Computed values

compound	case	functional	remark	result
otherwise H-terminated 4H-SiC(000-1) with bilayer steps	reaction CH3* + H* → CH4(g) (recombinative desorption) at an atom of a step's edge and a top atom bonded to it (Si-CH3 and C-H), 2.62 nm² cell	RPBE//r²SCAN+rVV10	r2SCAN+rVV10 missed its lab check on barriers	energy barrier 3.25 eV; reverse barrier from the adsorbed products 1.30 eV
amorphous Al2O3 with 7.2 OH per nm²	reaction O-[C3H9Si]* + MoOCl4 → O-MoCl4(O[C3H9Si])* at a full inhibitor layer of (dimethylamino)trimethylsilane (bound by SiMe3(NMe2) + H* → SiC3H9* + C2H7N; 2.7 per nm²), 1.11 nm² cell, gas at 10 Pa	transition-state theory on r²SCAN+rVV10	not checked against measurements; an unconfirmed saddle; one patch of a glass that a learned potential made; the product can fall back, so it assumes a further step that takes 1 s; the slab has a lower form; with estimated vibrations	log10(net TOF / s⁻¹) at 250 °C, without competing reactions -10.3; log10(net TOF / s⁻¹) at 400 °C, without competing reactions -8.2; log10(net TOF / s⁻¹) at 550 °C, without competing reactions -8.1